First-principles data

## Hf2Ti3N4 (P-3m1), O substituting for N (site 2 of 2), 1 in 16
SevenNet-0 (machine-learned potential) results
substitution energy E_sub: -1.25 eV

## Au1 Cu1 Pd6 Sn4 (P-3m1), silver-on-gold substitution (Ag_Au), sublattice concentration 1/4
HSE results
substitution energy E_sub: -0.08 eV